MACE-MPA-0 (machine-learned potential) predicts that orthorhombic Sc2GeO5 (Cmc21) has an energy of formation of -2.92 eV/atom.